DFT results

At the r2SCAN level, CdZn3O4 (space group P3m1) shows a bulk modulus of 134 GPa.

According to r2SCAN, YPd6Ga4 (space group P-6m2, no. 187) has a shear modulus of 42 GPa and a Young's modulus of 115 GPa.

According to r2SCAN, ZrPd7As2 (space group I4/mmm) has a volume of 16.5 Å³ per atom.

According to r2SCAN, CuMn2Te4 (space group Fd-3m, no. 227) has a density of 6.29 g/cm³, an energy above competing phases of -9 meV/atom, a cohesive energy of 3.16 eV/atom and a states at Fermi level of 0.40 per eV per atom.

At the r2SCAN+rVV10 level, the (10-10) ZnInON surface (space group P3m1, no. 156) (remark: may be polar) shows a surface energy of 1.54 J/m².

According to PBEsol, the (0 1 0) Ca7Ga3N2 surface (space group Cmmm, no. 65) has a surface energy of 0.73 J/m².

According to r2SCAN, Bi8V7MoO32 (space group C2, no. 5) has an energy of formation of -2.06 eV per atom.

According to the study of doping limits (r2SCAN+rVV10, against HSE06's band edges), PtS2 (space group P-3m1) has a n-type doping limit below the conduction-band bottom of -0.80 eV and a p-type doping limit above the valence-band top of -1.29 eV.

At the r2SCAN level, ordered MnFe2Ge0.5Si0.5 (space group R-3m, no. 166) shows a bulk modulus of 144 GPa.

At the RPBE level, the (1 0 2) AgMg2InTe4 surface (space group I-42m, no. 121) shows an adsorption energy of H by RPBE of 0.89 eV.

According to r2SCAN+U, the Vac_O⁰ defect in Li2NiSn3O8 (space group R-3m, no. 166) (oxygen-rich environment) has a defect formation energy of 4.49 eV.

At the r2SCAN+rVV10 level, V4MoMn (space group P4/mmm, no. 123) shows an elongation of the equilibrium shape of 1.02, a flatness of the equilibrium shape of 1, a mean surface energy of the equilibrium shape of 2.924 J/m² and a formation energy of a 5 nm particle of 0.196 eV per atom.

According to r2SCAN+rVV10, the (110) surface of ReCd7In16Ge8As32 (space group I-42m) has a surface energy of 0.70 J/m².

According to r2SCAN, against HSE06's band edges, Hf on Lu's site in LuTaO4 (space group P2/c) has a defect's donor level, below the conduction-band bottom of 0.94 eV and a defect's deepest level, from the nearer band edge of 0.94 eV.

At the PBEsol level, CaGa2 (space group P63/mmc, no. 194) shows a net moment of 0.00 μB per atom.

According to r2SCAN, the (10-10) Zr3Cu4Ge2 surface (space group P-62m, no. 189) has a work function of 3.40 eV.